Calculated properties

AuSiAs (R3m)
functional: PBEsol
remark: without LO-TO splitting
highest-frequency Γ mode without LO–TO splitting: 484 cm^-1